Simulation summary

## Li4CdP2 (R-3m), neutral Li vacancy (6-fold site), 28-atom cell, from the pure elements
WC results
remark: doubtful: it includes the strain energy of another functional's geometry
defect formation energy: 2.03 eV

## Zr$_{8}$C$_{5}$N$_{3}$ (R-3m), point defect B$_\text{C}$ (site 2 of 3), 1/10 substitution
DFT-PBEsol results
ΔE$_{sub}$: 0.89 eV

## (110) RuZn$_{4}$ surface (I4/m), 13.2-Å-thick slab
DFT-r2SCAN results
vacuum work function: 3.53 eV

## Sc$_{3}$RuPt$_{2}$ (P-3m1)
GAM results
density of states within about 0.2 eV of the Fermi energy: 0.705 states/eV per atom

## ScGaN$_{2}$ (P3m1), point defect Si$_\text{Ga}$, 1/9 substitution
SevenNet-0 (machine-learned potential) results
ΔE$_{sub}$: -1.56 eV

## Sc$_{2}$Pd$_{2}$Ga (Immm), point defect V$_\text{Pd}^{0}$, 30-atom supercell, elemental reference states
DFT-r2SCAN results
defect formation energy: 2.14 eV

## (0001) VSn$_{2}$ surface (P6$_{4}$22), 7.3-Å-thick slab
DFT-PBEsol results
net magnetic moment μ: 0.67 μB per atom

## CoNiCu (P4mm)
DFT-r2SCAN results
density of states within about 0.4 eV of the Fermi energy: 0.858 states/eV per atom
DOS spin polarization near E$_{F}$: -64.36 %
highest spin moment of any atom: 1.984 μB

## TaTiNb$_{22}$ (C2/m)
HSEsol results
remark: doubtful: it includes the strain energy of another functional's geometry
mixing energy relative to TiNb$_{11}$ and TaNb$_{11}$ in the Cmmm structure: -0.785 meV atom⁻¹

## LaFeAl$_{11}$ (P-1), point defect V$_\text{Al}^{0}$ (next to 8 Al and 1 Fe), 26-atom supercell, elemental reference states
DFT-r2SCAN results
defect formation energy: 0.83 eV

## delafossite CuAlO2 (R-3m), Pb substituting for Al, 1 in 13
DFT-PBEsol results
computed largest spacing between adjacent energy levels near the Fermi level: 1.387 eV
computed E$_{LUMO}$ − E$_{HOMO}$: 0.111 eV

## Cr3Rh4 (C2/m), Mn substituting for Cr (next to 5 Cr and 7 Rh), 16.7% Mn
DFT-r2SCAN results
remark: doubtful
density of states within about 0.4 eV of the Fermi energy: 0.925 states/eV per atom
DOS spin polarization near E$_{F}$: 21.42 %
net spin magnetization integrated over the cell: 5.362 μB
highest spin moment of any atom: 3.775 μB

## RbScTe$_{2}$ (R-3m)
DFT (LDA) results
computed largest spacing between adjacent energy levels near the Fermi level: 0.762 eV
computed E$_{LUMO}$ − E$_{HOMO}$: 0.762 eV

## RbLiSnBr$_{3}$Cl$_{3}$ (P1)
SCAN results
remark: doubtful: it includes the strain energy of another functional's geometry
formation enthalpy: -1.49 eV per atom

## (10-10) InBiO$_{2}$ surface (P6$_{3}$/mmc), 5.8-Å-thick slab
DFT-PBEsol results
remark: doubtful
density of states within about 0.2 eV of the Fermi energy: 0.224 states/eV per atom

## D03 Cu$_{3}$Al, point defect Ag$_\text{Cu}$ (next to 8 Cu), 1/24 substitution
BEEF-vdW results
density of states within about 0.4 eV of the Fermi energy: 0.270 states/eV per atom

## Li$_{2}$HgSiSe$_{4}$ (Pmn2$_{1}$)
M06-SX results
computed band gap E$_{g}$: 2.68 eV

## Y5Ru4Ga (P4/mmm), (101) surface, 13.3 Å film
DFT-r2SCAN results
vacuum work function: 3.54 eV

## (010) Y$_{5}$TiN$_{6}$ surface (C2/m), 10.1-Å-thick slab
DFT-PBEsol results
surface energy: 1.97 J/m²

## ScAg$_{2}$CoF$_{7}$ (Imma), point defect Ca$_\text{Sc}$, 1/4 substitution
DFT-HSE06 results
remark: not the ground state; doubtful
computed E$_{LUMO}$ − E$_{HOMO}$: 0.000 eV

## MgScInS$_{4}$ (Imma)
DFT-HSE06 results
computed largest spacing between adjacent energy levels near the Fermi level: 1.701 eV
computed E$_{LUMO}$ − E$_{HOMO}$: 1.701 eV

## WAl5 (P6322), Ir substituting for Al (site 3 of 3), 1 in 30
DFT-r2SCAN results
density of states within about 0.4 eV of the Fermi energy: 0.259 states/eV per atom

## Al$_{2}$Ge$_{2}$O$_{7}$ (Fd-3m)
DFT-PBEsol results
formation enthalpy: -2.09 eV per atom

## ScNiZn$_{4}$ (Pmma), point defect W$_\text{Sc}$, 1/4 substitution
DFT-HSE06 results
density of states within about 0.4 eV of the Fermi energy: 0.315 states/eV per atom